Simulation summary

| Formula | System | Functional | Remark | Thermochemical threshold energy at 0 K [eV] |
|---|---|---|---|---|
| gas-phase ion-pair formation e⁻ + GaMe3(SMe2) → GaMe3⁻ + Me2S⁺ + e⁻ | - | PBE0-D3(BJ)//ωB97X-D3(BJ) | not checked against measurements | 9.15 |
| formation of the AsH₃⁺/BCl₃⁻ ion pair in electron collisions with free BCl₃(AsH₃) molecules | - | PBE0-D3(BJ)//ωB97X-D3(BJ) | not checked against measurements | 9.16 |
| the gas-phase dissociative electron attachment e⁻ + Ca(OH)2 → Ca(OH)⁻ + OH | - | r²SCAN-D4//ωB97X-D3(BJ) | not checked against measurements | 3.87 |
| gas-phase ion-pair formation e⁻ + LaH(vinyl)2 → La(vinyl)2⁺ + H⁻ + e⁻ | - | ωB97M-V//ωB97X-D3(BJ) | not checked against measurements | 7.03 |
| dipolar dissociation (DD) channel e⁻ + TiHF₃ → H⁻ + [TiF₃]⁺ + e⁻ (gas phase) | - | ωB97M-V//ωB97X-D3(BJ) | not checked against measurements | 11.02 |
| gas-phase dissociative ionization e⁻ + TiMeF → TiF⁺ + CH3 + 2 e⁻ | - | B2GP-PLYP-D3(BJ)//ωB97X-D3(BJ) | not checked against measurements | 9.60 |
| electron attachment to an isolated GeF(NH₂)₂ molecule with dissociation into neutral GeF(NH₂) and the NH₂⁻ anion | - | r²SCAN-D4//ωB97X-D3(BJ) | not checked against measurements | 0.86 |
| dipolar dissociation (DD) channel e⁻ + InFBr₂ → Br⁻ + [InFBr]⁺ + e⁻ (gas phase) | - | r²SCAN-D4//ωB97X-D3(BJ) | not checked against measurements | 8.21 |
| gas-phase dissociative ionization e⁻ + GeMe(NH2)2 → Ge(NH2)2 + CH3⁺ + 2 e⁻ | - | r²SCAN-D4//ωB97X-D3(BJ) | not checked against measurements | 11.16 |
| gas-phase dissociative ionization e⁻ + Ir(allyl)(CO)2 → Ir(allyl)(CO) + CO⁺ + 2 e⁻ | - | PBE0-D3(BJ)//ωB97X-D3(BJ) | not checked against measurements | 16.66 |
| the gas-phase ion-pair formation e⁻ + CF3OCF3 → CF3OCF2⁺ + F⁻ + e⁻ | parent molecule: bis(trifluoromethyl) ether | PBE0-D3(BJ)//ωB97X-D3(BJ) | not checked against measurements | 10.15 |
| gas-phase dissociative electron attachment e⁻ + Ti(NH2)(NMe2) → Ti(NMe2) + NH2⁻ | - | CCSD(T)//ωB97X-D3(BJ) | not checked against measurements; a structure keeps a stray imaginary mode; a ground state's spin is unsure | 3.52 |
| capture of a free electron by vapor-phase HfF₄(CO) with dissociation to HfF₄⁻ + CO | - | r²SCAN-D4//ωB97X-D3(BJ) | not checked against measurements | -0.11 |
| dipolar dissociation (DD) channel e⁻ + SiBr₃ → Br⁻ + [SiBr₂]⁺ + e⁻ (gas phase) | - | CCSD(T)//ωB97X-D3(BJ) | not checked against measurements | 8.11 |
| the gas-phase dissociative electron attachment e⁻ + TaCl4(OEt) → TaCl3(OEt) + Cl⁻ | - | r²SCAN-D4//ωB97X-D3(BJ) | not checked against measurements | 0.45 |
| the gas-phase dissociative electron attachment e⁻ + RhI(CO)3 → RhI(CO)2⁻ + CO | - | CCSD(T)//ωB97X-D3(BJ) | not checked against measurements | -1.01 |
| the gas-phase dissociative ionization e⁻ + Hf(OH)4 → Hf(OH)3 + OH⁺ + 2 e⁻ | - | r²SCAN-D4//ωB97X-D3(BJ) | not checked against measurements | 18.49 |
| the gas-phase ion-pair formation e⁻ + AlH(iPr) → Al(iPr)⁺ + H⁻ + e⁻ | - | CCSD(T)//ωB97X-D3(BJ) | not checked against measurements | 8.57 |
| Cl atom elimination from BiCl₂ upon gas-phase electron capture to leave the BiCl⁻ anion | - | PBE0-D3(BJ)//ωB97X-D3(BJ) | not checked against measurements | 1.14 |
| dissociative electron attachment to gas-phase WOF₂ yielding O⁻ and WF₂ | - | B2GP-PLYP-D3(BJ)//ωB97X-D3(BJ) | not checked against measurements; a ground state's spin is unsure | 6.24 |
| gas-phase dissociative ionization e⁻ + Cu(acac)(PH3) → Cu(PH3) + acac⁺ (rearranged) + 2 e⁻ | acac: acetylacetonato | PBE0-D3(BJ)//ωB97X-D3(BJ) | not checked against measurements | 12.54 |
| the gas-phase ion-pair formation e⁻ + iPr-fmd → (CH3)2CHNCNCH(CH3)2⁺ + H⁻ + e⁻ | parent molecule: the neutral radical of the N,N'-diisopropylformamidinato ligand | r²SCAN-D4//ωB97X-D3(BJ) | not checked against measurements | 8.90 |
| dissociative electron attachment to gas-phase IrCl₃(NH₂) yielding Cl⁻ and IrCl₂(NH₂) | - | CCSD(T)//ωB97X-D3(BJ) | not checked against measurements | -1.20 |
| gas-phase dissociative electron attachment e⁻ + Bi(NMe2)2 → Bi(NMe2) + NMe2⁻ | - | r²SCAN-D4//ωB97X-D3(BJ) | not checked against measurements; a ground state's spin is unsure | 0.88 |
| dissociative electron attachment to gas-phase SnCl₂Br yielding Cl⁻ and SnClBr | - | PBE0-D3(BJ)//ωB97X-D3(BJ) | not checked against measurements | -1.56 |
| reaction ZnCl₂(thf)(g) + e⁻ → ZnCl(thf)(g) + Cl⁻(g) | thf: tetrahydrofuran | PBE0-D3(BJ)//ωB97X-D3(BJ) | not checked against measurements | 1.07 |
| Cl atom elimination from BFCl₂ upon gas-phase electron capture to leave the BFCl⁻ anion | - | CCSD(T)//ωB97X-D3(BJ) | not checked against measurements | 3.72 |
| dissociative electron attachment to gas-phase IrF₄ yielding F⁻ and IrF₃ | - | PBE0-D3(BJ)//ωB97X-D3(BJ) | not checked against measurements | 0.64 |
| gas-phase dissociative electron attachment e⁻ + AlMe3(NMe3) → AlMe3⁻ + NMe3 | - | PBE0-D3(BJ)//ωB97X-D3(BJ) | not checked against measurements | 1.14 |
| gas-phase dissociative electron attachment e⁻ + Ta(iPr)Cl4 → Ta(iPr)Cl3 + Cl⁻ | - | r²SCAN-D4//ωB97X-D3(BJ) | not checked against measurements | 0.39 |
| gas-phase EI fragmentation SiFClI + e⁻ → [SiFCl]⁺ + I + 2e⁻ | - | ωB97M-V//ωB97X-D3(BJ) | not checked against measurements | 11.18 |
| dissociative electron ionisation of an isolated Ru(CO)₄(OH₂) molecule into Ru(CO)₃(OH₂)⁺, neutral CO and 2 outgoing electrons | - | ωB97M-V//ωB97X-D3(BJ) | not checked against measurements; far from the other functionals | 7.60 |